DFT results

Molybdenum atoms randomly occupying copper lattice sites in Cu (Fm-3m) (2.9 defects per 100 lattice sites, initialized ferromagnetically) was studied in DFT-PBEsol (remark: relaxed without spin), where its magnetic moment magnitude averaged over atoms equals 0.00 μB and its maximum magnitude of the on-site magnetic moment equals 0.00 μB. Within r2SCAN on PBEsol geometries, chemical (antisite) disorder in Co2Si (Pnma) (degree of long-range order 0.91 on a scale from 0 (random) to 1 (ordered), ferromagnetic initial guess) (remark: any ferromagnetism of this host is weak, and may not be real; this functional tends to overestimate metals' moments) is found to have a magnetic moment magnitude averaged over atoms of 0.59 μB and a maximum magnitude of the on-site magnetic moment of 2.07 μB.